DFT results

Calculations on Ba₂Sr₃As₄ [P2₁/c] with r2SCAN+rVV10 yield a distance to the next valence band of 0.00 eV.
With DFT-r2SCAN, we obtain for Y2Ni3Ge4 [Cmce] a mean Bader basin volume (Y) of 14.6 Å³, a mean Bader basin volume (Ni) of 13.9 Å³ and a mean Bader basin volume (Ge) of 18.4 Å³.